r2SCAN run on ferroelectric lithium metaniobate, Ge(Li) defect finished: shortest Ge–O separation, defect charge +3 = 1.88 Å, off-center displacement of Ge (charge state +3) = 0.13 Å
DD-RSH-CAM run on tetragonal lead titanium oxide (space group P4mm), Ge(Pb) defect finished: shortest Ge–O separation, defect charge +2 = 1.77 Å, off-center displacement of Ge (charge state +2) = 1.41 Å, shortest Ge–O separation, defect charge 0 = 2.08 Å, off-center displacement of Ge (charge state 0) = 0.48 Å
HSE06 run on Pb2ZrTiO6 (space group R3m), Ge on Ti's site (remark: this charge state isn't settled) finished: shortest Ge–O separation, defect charge +2 = 1.76 Å, off-center displacement of Ge (charge state +2) = 0.49 Å, shortest Ge–O separation, defect charge 0 = 1.88 Å, off-center displacement of Ge (charge state 0) = 0.09 Å, shortest Ge–O separation, defect charge -2 = 1.91 Å, off-center displacement of Ge (charge state -2) = 0.33 Å
r2SCAN run on ordered Hf0.5Zr0.5O2 (space group P21), Ge(Hf) defect, atomically ordered alloy finished: shortest Ge–O separation, defect charge +2 = 1.85 Å, off-center displacement of Ge (charge state +2) = 0.39 Å, shortest Ge–O separation, defect charge +1 = 1.91 Å, off-center displacement of Ge (charge state +1) = 0.33 Å, shortest Ge–O separation, defect charge 0 = 1.88 Å, off-center displacement of Ge (charge state 0) = 0.25 Å